DFT results

Compound & Symmetry & System & Functional & Remark & Result \\
\hline
low quartz (silica) & - & Na interstitial ($\mathrm{Na_{i}}$), q = +1, point group C1, approximately C2 & DFT-r2SCAN & - & mean distance from Na to 2 O neighbours (for the defect's Na) 2.164 Å; net spin moment 0 μB \\
Zn substituting for one Ni atom at a depth of 1.4 Å in Al-terminated NiAl(100) & - & - & r²SCAN+rVV10 on rescaled rev-vdW-DF2 geometries & the same calculation in rev-vdW-DF2 missed its lab check on pure metals & segregation energy (from the like site 4.3 Å deep, negative if this site is favored) 0.00 eV \\
m-Hf$_{0.5}$Zr$_{0.5}$O$_2$ (011) slab in vacuum (P21/c, 8 cation layers) & - & Hf and Zr ordered on alternate planes, 1 peroxide-forming O added to each side of the 38 Å² slab cell & r²SCAN+rVV10 & not checked against measurements & change from the bulk in the spacing between cation layers 7 and 8 (counted from the face with the higher vacuum level) -11.1 % \\
monoclinic hafnium oxide & - & F–Ca complex ($\mathrm{F_{i}}$–$\mathrm{Ca_{Hf}}$), spin magnetic moments of 0 and 1 μB in charge states -1 and -2, respectively & DFT-HSE06 & the same atoms are lower as another defect; a lower electronic state was found; it has rearranged away from the named sites; one charge is never the lowest (negative U); from an extrapolated curve; such values missed their lab check & relaxation energy (charge -2, from the geometry of charge -1) 4.27 eV; Huang Rhys factor (charge -2, from the geometry of charge -1) 120 \\
bare amorphous Al$_2$O$_3$ substrate & - & surface Al atom (bonded to 5 O, and to F of the adsorbate; 0.9 Å below the adsorbate-free surface's top heavy atom) beside reacted WF6 (split into F5W (on Al and O) and F (on Al)), at a coverage of 0.90/nm² & HSE06 ΔSCF on r²SCAN+rVV10 geometries & its lab check passed, but had no case like this; one small patch, and a learned potential made the glass; its calibration, in a metal, may not carry over; other products may be lower & core-level Al 2p3/2 binding energy (from the vacuum level of the adsorbate-free surface, calibrated to one measured line) 80.84 eV \\
Zn_6 on single-layer MoSe$_2$ & - & lowest-energy structure found, unreacted with the surface & rev-vdW-DF2 & the same calculation in r2SCAN+rVV10 missed its lab check; a larger cell may hold a lower, longer shape & binding energy per atom against isolated adatoms (positive if bound) 0.21 eV; energy to detach one atom as an isolated adatom 0.45 eV; energy per atom relative to the bulk metal 0.73 eV; binding energy per atom against free atoms (positive if bound) 0.37 eV; energy to split into adsorbed clusters of 4 and 2 atoms 0.61 eV; energy to split into adsorbed clusters of 3 and 3 atoms 0.51 eV \\
uncovered (110) face of molybdenum & - & band of the C-H stretch of CH3 bonded to C (the lower in wavenumber of 2 such; 2 modes per cell) at the reacting site after the step SiH3(NiPr2) → SiH3* + NiPr2*, 1.1 nm² surface cell & r²SCAN+rVV10 & not checked against measurements; the product may have lower forms & infrared intensity (per cell, field normal to the surface) 5.8 km/mol \\
cubic VN (vanadium nitride) & Fm$\bar{3}$m, cubic & under [100] uniaxial tensile stress & DFT-PBEsol & not checked against measurements; in r2SCAN the structure is unstable, or nearly so, even before it's strained; earlier instabilities weren't tested & engineering tensile strain at the peak stress 15 % \\
substitutional boron on an tungsten site in a-W$_{50}$Si$_{20}$N$_{30}$ & - & site average & PBEsol on r²SCAN geometries & not checked against measurements; a learned potential made the glass; the glass settled further at some sites & substitution energy (against bulk B and bulk W) 0.66 eV \\
(0001) face of β-Si$_3$N$_4$ bearing 6.0 NH$_2$ and 6.0 NH per 100 Å² & - & reaction Al-N-H* + TiCl4 → Al-N-TiCl3* + HCl (next cycle's ligand exchange; following N-H* + AlMe3 → N-AlMe2* + CH4 and then N-AlMe2* + NH3 → N-AlMe(NH2)* + CH4 and then N-AlMe(NH2)* + NH3 → N-Al(NH2)2* + CH4; the grafted Al is bonded to one N and two NH2 of the surface), cell area 1.50 nm² & RPBE//r²SCAN+rVV10 & not checked against measurements & adsorption energy before reaction (negative if bound) -0.88 eV; reaction energy (from the separated reactants to the separated products) -0.13 eV; reaction energy (from the separated reactants to the adsorbed products, before desorption) 0.05 eV; desorption energy of the gaseous product -0.18 eV \\
interstitial H near the interface of Al2O3 on As-terminated GaAs(001) & - & 8.8 Å into the GaAs from interface 1, the upper As-terminated (001) face of GaAs against Al2O3, bonded to 1 As + 1 Ga at charge +1, bonded to 1 Ga at charge -1 & DFT-r2SCAN & one site in one model; shallow levels aren't counted & stable charge with the Fermi level at the VBM of GaAs 1 e; stable charge with the Fermi level at the CBM of GaAs -1 e \\
bare wurtzite ZnO(10-10) & - & surface Zn atom (bonded to 3 O, and to F of the adsorbate; 0.1 Å above the adsorbate-free surface's top heavy atom; Zn-O 1.93 to 2.06 Å, Zn-adsorbate F 1.86 Å; one of 2 alike) beside reacted NF3 (split into FN (on O) and 2 × F (on Zn)), coverage 0.75 per nm² & PBEsol ΔSCF on r²SCAN+rVV10 geometries & its lab check passed, but had no case like this; other products may be lower & core-level Zn 2p3/2 binding-energy shift (relative to the substrate's own line) 0.20 eV \\
diamond cubic silicon & Fd$\bar{3}$m, cubic & Cl–Se complex ($\mathrm{Cl_{i}}$–$\mathrm{Se_{Si}}$), spin magnetic moments of 0 and 1 μB in charge states +1 and 0, respectively & DD-r²SCAN & it has rearranged away from the named sites; from an extrapolated curve; such barriers missed their lab check, and real ones can be far lower & classical capture barrier from the configuration-coordinate curves (electron capture at charge +1) 0.20 eV \\
the reaction RuCl4* + Si* → RuCl3* + SiCl* on Ru(0001) precovered with 11.8 Si per nm² & - & 1.02 nm² cell & rev-vdW-DF2 & this method missed its lab check on clean surfaces' barriers; the layer has a lower arrangement that the search missed; the barrier may be too high, as the path starts above the reactants' lowest state; the surface itself rearranges; a lower path, on which other bonds change too, may exist; only an estimate, as no saddle converged & energy of the transition state less that on the clean surface, both relative to the gas 1.92 eV \\
TiC & Fm-3m & N trapped at a vacancy of Ti, N next to 5 Ti, host C displaced off the lattice sites & DFT-r2SCAN & - & Bader charge of N -1.58 e; Bader volume of N 11.4 Å³ \\
amorphous In-Ga mixed oxide with a molar In-to-Ga ratio of 1:1 & - & In atom (bonded to 5 O; 3.66 Å from the defect) at interstitial H (charge +1; as a hydroxyl; nearest metals In at 2.5 Å, Ga at 2.5 Å, Ga at 2.7 Å, Ga at 3.1 Å and Ga at 3.1 Å) & LAK on r²SCAN geometries & such values missed their lab check, which had only other elements; a learned potential made the glass; includes a lasting rearrangement of the glass & quadrupole coupling C_Q of ¹¹⁵In 84 MHz \\
monoclinic YAl$_3$N$_4$ & Cm, monoclinic & B interstitial ($\mathrm{B_{i}}$), atomically ordered alloy & DD-RSH-CAM & a lower state may be missing; the guest may have taken a host atom's site; a charge may not be stable; this method missed its lab check on levels & emission width at 300 K (hole capture at charge +2) 0.59 eV \\
amorphous In-Zn mixed oxide with a molar In-to-Zn ratio of 1:2 & - & Zn atom (with a share of the trapped electrons; neighbours O at 1.95, 1.99 and 2.08 Å; nearest metal Zn at 2.48 Å; 1.68 Å from the defect) at an O vacancy (charge 0; the missing O was bonded to 4 Zn; nearest metals Zn at 1.6 Å, Zn at 1.7 Å, Zn at 1.8 Å, Zn at 2.4 Å and Zn at 3.4 Å) & HSE06 ΔSCF on r²SCAN geometries & not checked against measurements; a learned potential made the glass & core-level Zn 2p binding-energy shift (relative to its element's mean in the defect-free film) -0.13 eV \\
Ge(100)-(2×1) with the dangling bond of each dimer atom saturated by H & - & band of the N-C stretch of CH3 bonded to N (mixed with the N-C stretch of CH2 bonded to C and N; C-C stretch of CH3 bonded to C; the higher in wavenumber of 2 such; 2 modes per cell) at the reacting site after the step Ge-H* + Hf(NEtMe)4 → Ge-Hf(NEtMe)3* + HNEtMe, 1.3 nm² surface cell & r²SCAN+rVV10 & the product may have lower forms & harmonic wavenumber (intensity-weighted mean) 1147 cm-1 \\
cleavage of SiH$_2$Cl$_2$* into SiHCl$_2$* + H* on a CoSi$_2$(111) slab terminated by Si and pre-covered by 1.8 PF$_3$ per nm² & - & supercell area of 1.12 nm² & RPBE//rev-vdW-DF2 & the clean surface's value is doubtful & energy of the transition state less that on the clean surface, both relative to the gas 0.27 eV \\
H_O (one H on an O site) in amorphous Al-Sn-Zn oxide with Al:Sn:Zn = 1:2:4 & - & - & DD-PBE0 & a learned potential made the glass; not checked against measurements & standard deviation over sites of the lowest single-hop barrier (charge +1, from H on metal to a hydroxyl) 0.37 eV; standard deviation over sites of the lowest single-hop barrier (charge +1, H moves among the metals) 0.68 eV \\
single interstitial W atom in a-Si$_2$N$_2$O & - & charge state q = 0, lowest-energy site per supercell, averaged over supercells & DFT-r2SCAN & not checked against measurements; a learned potential made the glass; the guest binds to a flaw of the glass in some cells & solution energy (against bulk W) 3.58 eV; solution energy (against a free W atom) -4.35 eV \\
3-layer stack of α-In2Se3-type Ga2Se3 (fourfold side down) in AbBcA BaAcB AbBcA stacking & - & bottom-up stacking notation, uppercase anions & DFT (LDA) & not checked against measurements; rough, as the gap is nearly or fully closed; the LDA lacks long-range dispersion & interlayer binding energy (per interface) 10.90 meV/Å² \\
hexagonal Al$_3$Ir & P6$_3$/mmc, hexagonal & isolated 3.1 nm thick (0001) slab, 24-layer slab, Al-terminated on both sides, surface layer 1.32 Å above the next Al/Ir layer before relaxation & RPBE on rescaled r²SCAN geometries & - & density of states at the Fermi level 0.259 states/(eV atom) \\
gas-phase reaction SiH$_2$Br$_2$ + H$_2$ → SiH$_3$Br + HBr & - & - & ωB97M-V//ωB97X-D3(BJ) & - & Eckart tunneling factor at the highest transition state (100 °C) 1.4; Eckart tunneling factor at the highest transition state (200 °C) 1.2; Eckart tunneling factor at the highest transition state (300 °C) 1.1; Eckart tunneling factor at the highest transition state (400 °C) 1.1 \\
CH3 adsorbed on bare monoclinic ZrO2(-111) & - & coverage 0.75 per nm², intact & HSE06-D3//r²SCAN+rVV10 & not checked against measurements & adsorption energy (negative if bound) -0.48 eV \\
amorphous Ga-Zn oxide (Ga:Zn = 5:1) & - & O atom (bonded to 1 Ga and 2 Zn; 3.99 Å from the defect) at interstitial H (charge +1; as a hydroxyl; nearest metals Ga at 2.4 Å, Ga at 2.5 Å, Ga at 2.5 Å, Zn at 3.0 Å and Ga at 3.1 Å) & HSE06 on r²SCAN geometries & such values missed their lab check; a learned potential made the glass & quadrupole coupling C_Q of ¹⁷O 4.75 MHz \\
amorphous In-Ga-Zn oxide (In:Ga:Zn = 2:3:1) & - & O atom (bonded to 1 In and 3 Ga; 3.13 Å from the defect) at an O vacancy (charge 0; the missing O was bonded to 1 In and 2 Ga; nearest metals Ga at 1.5 Å, In at 1.9 Å, Ga at 2.4 Å, Ga at 3.3 Å and Ga at 3.7 Å) & HSE06 on r²SCAN geometries & such values missed their lab check; a learned potential made the glass & quadrupole coupling C_Q of ¹⁷O -3.33 MHz \\
Si-terminated NbSi$_2$(10$\bar{1}$2) with 5.2 Cl per nm² preadsorbed plus a further adsorbed Cl atom & - & supercell area of 1.53 nm² & rev-vdW-DF2 & this method missed its lab check on clean surfaces & adsorption energy (negative if bound) -3.47 eV; change in adsorption energy from the clean surface (positive if weaker) 0.26 eV \\
CaF2 & Fm-3m & La on Ca's site next to a vacancy of F, in its lowest form at each charge & DFT-r2SCAN & the supercell may bias an open shell's anisotropy; not checked against measurements & lowest principal value of the elastic dipole (positive if it expands the crystal) (charge +1, Fermi level at the valence band top) 5.2 eV; middle principal value of the elastic dipole (positive if it expands the crystal) (charge +1, Fermi level at the valence band top) 6.1 eV; highest principal value of the elastic dipole (positive if it expands the crystal) (charge +1, Fermi level at the valence band top) 6.1 eV \\
ionization equilibrium [Pd(C$_5$H$_7$O$_2$)(H$_2$O)$_2$]⁺ ⇌ H⁺ + [Pd(C$_5$H$_7$O$_2$)(OH)(H$_2$O)] in aqueous media & - & ligand, in any protonation state: acetylacetonate & LC-ωPBE-D3(BJ)/SMD//B3LYP-D4 with no outer waters and a literature proton hydration energy & the same calculation in ωB97M-V/SMD missed its lab check; the method's mean absolute error on like measurements is 4.1 log units; a structure keeps a stray imaginary mode & pKa at 25 °C 6.2 \\
wurtzite ZnO with Cd on 25% of the cation sites & - & (0001) film at -3% biaxial strain, one quasi-random Zn36Cd12O48 cell, uniform polarization reversal through the layered hexagonal structure & r²SCAN+rVV10 & this method missed its lab check; real films switch at far lower fields & intrinsic coercive field from the path's steepest slope (forward) 44.6 MV/cm; intrinsic coercive field from the path's steepest slope (backward) 45.3 MV/cm \\